RPBE on rescaled r2SCAN geometries gives F interstitial migration in hexagonal vanadium disilicide (P6222) (remark: not checked against measurements; reaching this path from the most stable site may cost more) a migration barrier for diffusion along [001] (without zero-point energy) of 0.48 eV and a migration barrier for diffusion along [001] (with zero-point energy from r2SCAN) of 0.45 eV.

PBEsol on rescaled r2SCAN geometries gives H migration by the interstitial mechanism in NbSi2 (P6222) (remark: not checked against measurements) a migration barrier for diffusion along [001] (without zero-point energy) of 0.49 eV and a migration barrier for diffusion along [001] (with zero-point energy from r2SCAN) of 0.46 eV.

r2SCAN+rVV10 on rescaled r2SCAN geometries predicts that He migration by the interstitial mechanism in TiAlN2 (I41/amd) (remark: not checked against measurements) has a migration barrier for diffusion along [001] (without zero-point energy) of 0.27 eV and a migration barrier for diffusion along [001] (with zero-point energy from r2SCAN) of 0.22 eV.

PBEsol on rescaled r2SCAN geometries predicts that Ar migration by the interstitial mechanism in TaN (P-6m2) (at rest Ar takes a site of N and pushes that atom out) (remark: not checked against measurements; the small cell strains the interstitial, raising its energy; a lower, broken-up form of the interstitial isn't counted; the small cell strains the saddle, raising its energy; a lower path may have been missed; reaching this path from the most stable site may cost more) has a migration barrier for diffusion along [001] (without zero-point energy) of 2.17 eV and a migration barrier for diffusion along [001] (with zero-point energy from r2SCAN) of 2.16 eV.